* wurtzite AlN (space group P63mc), C on N's site next to O on N's site, charge +1, spin 1/2, about C1 symmetry, nucleus: N with 4 Al at 1.89 to 1.91 Å, 3.0 Å from the atom with the most spin: r²SCAN on HSE06 geometries (remark: in a test radical the isotropic part was over 25% off the all-electron value) isotropic part of the nitrogen-14 hyperfine tensor 8.83 MHz, dipolar hyperfine coupling T of ¹⁴N (A∥ = A_iso + 2T) 3.80 MHz
* beta-silicon nitride, magnesium–silicon defect pair (Mg_Si–Si_N), charge -2, spin 1/2, on the N site with 3 Si at a mean 1.74 Å, about Cs symmetry, nucleus: N with 3 Si at 1.69 to 1.78 Å, 2.83 Å from the atom with the most spin, mean of 2 alike: PBEsol on HSE06 geometries isotropic part of the nitrogen-14 hyperfine tensor 22.9 MHz, dipolar hyperfine coupling T of ¹⁴N (A∥ = A_iso + 2T) 2.86 MHz, e²Qq/h (¹⁴N) -2.14 MHz, integrated spin magnetization in the atom's Voronoi volume 0.062 electrons